Simulation summary

Formula  Space group  Theory  Result
orthorhombic CdBrCl  Pna2_1  HSE06  computed smallest direct gap 3.24 eV
TlAsS2  P21/c  r²SCAN+rVV10  net magnetic moment μ 0.00 μ_B/atom
rhombohedral ordered Na0.2Li0.8Cl  R-3m  DD-RSH-CAM  computed excess of the smallest direct bandgap over the fundamental bandgap at the DD-RSH-CAM level 0.00 eV
monoclinic KLuBr4  P2/c  r2SCAN  formation energy -2.05 eV atom⁻¹